Calculated properties

IrPd3 (space group I4/mmm, No. 139) | PBEsol | resistivity ρ at 300 K 13.6 μΩ cm
NbAu2Ag (space group P4/mmm, No. 123) | PBEsol | resistivity ρ at 300 K 13.0 μΩ cm
CaNiCu4 (space group P-6m2) | PBEsol | resistivity ρ at 300 K 6.6 μΩ cm
Ru5Ag3 (space group Amm2, No. 38), using the Ru5Rh3 cell parameters | PBEsol | resistivity ρ at 300 K 51.1 μΩ cm
ZnLaNi2As2 (space group P-3m1), on the lattice of MgLaNi2As2 | PBEsol | resistivity ρ at 300 K 68.3 μΩ cm
CaRhSi (space group P4/nmm) | PBEsol | resistivity ρ at 300 K 18.0 μΩ cm
BaSrPdSi (space group R3m, No. 160) | r²SCAN | resistivity ρ at 300 K 58.2 μΩ cm
Hf3ZrCN2 (space group I4mm, No. 107), using the Hf3NbCN2 cell parameters | PBEsol | resistivity ρ at 300 K 29.4 μΩ cm
IrRu2 (space group I4/mmm), on the lattice of IrPt2 | PBEsol | resistivity ρ at 300 K 14.5 μΩ cm
ZrTaAlC (space group P63mc, No. 186) | PBEsol | resistivity ρ at 300 K 16.8 μΩ cm
Ti4GaGeN2 (space group P-6m2, No. 187) | PBEsol | resistivity ρ at 300 K 21.9 μΩ cm
V4WRu (space group P4/mmm, No. 123) | r²SCAN | resistivity ρ at 300 K 8.7 μΩ cm
ZrVRu2 (space group Fm-3m) | PBEsol | resistivity ρ at 300 K 76.1 μΩ cm
Sc2GeTe (space group P63/mmc, No. 194) | PBEsol | resistivity ρ at 300 K 21.7 μΩ cm
B27 TiSi | PBEsol | resistivity ρ at 300 K 19.6 μΩ cm; vs measured: resistivity = 63 μΩ cm (298 K)
Sc2RuPd (space group P4/mmm, No. 123), using the Sc2RuNi cell parameters | PBEsol | resistivity ρ at 300 K 5.2 μΩ cm
Ta2AsP (space group Pmc21), on the lattice of Mo2AsP | PBEsol | resistivity ρ at 300 K 35.3 μΩ cm
LaZnAl (space group P4/nmm, No. 129) | PBEsol | resistivity ρ at 300 K 63.2 μΩ cm
TiZrSnC (space group P63mc) | PBEsol | resistivity ρ at 300 K 15.9 μΩ cm
Sc2RuAl (space group Fm-3m, No. 225), using the Sc2RuCo cell parameters | r²SCAN | resistivity ρ at 300 K 16.9 μΩ cm
Sr2Pt2Al (space group Immm) | r²SCAN | resistivity ρ at 300 K 18.8 μΩ cm
ZrW2Si6 (space group C222, No. 21) | r²SCAN (remark: doubtful) | resistivity ρ at 300 K 61.4 μΩ cm
TiWRu4Al2 (space group P4/mmm, No. 123) | PBEsol (remark: doubtful) | resistivity ρ at 300 K 25.2 μΩ cm
TiMoCu2Ge4 (space group P4mm, No. 99) | PBEsol (remark: doubtful) | resistivity ρ at 300 K 92.1 μΩ cm